According to r2SCAN meta-GGA, Al9Ga6NiSc16 (No. 225) has a shear modulus of 41 GPa and a Young's modulus of 105 GPa.
At the r2SCAN+rVV10 level, AlBiO4 (No. 109) shows a shear modulus of 89 GPa and a Young's modulus of 230 GPa.
At the r2SCAN meta-GGA level, dinickel boride (Ni2B) (No. 64) shows a shear modulus of 50.7 GPa and a Young's modulus of 143 GPa.
According to r2SCAN+D4, WNb2O5I6 (No. 5) has a shear modulus of 11 GPa and a Young's modulus of 29 GPa.
According to r2SCAN meta-GGA, Mn6Cr2Ti3Zr (No. 156) has a shear modulus of 77 GPa and a Young's modulus of 161 GPa.
At the r2SCAN meta-GGA level, trigonal dititanium carbide (No. 166) shows a shear modulus of 68 GPa and a Young's modulus of 176 GPa.
At the r2SCAN+rVV10 level, diselenium dibromide (Se2Br2) (No. 41) shows a shear modulus of 5 GPa and a Young's modulus of 12 GPa.
According to r2SCAN meta-GGA, Mn3CuNd4P3O4Te (No. 129) has a shear modulus of 39 GPa and a Young's modulus of 101 GPa.